First-principles data

We ran OFR2 on Ag2Au2As3PO8 (Pm) (remark: doubtful: it includes the strain energy of another functional's geometry) and found that its enthalpy of formation is -0.75 eV atom⁻¹.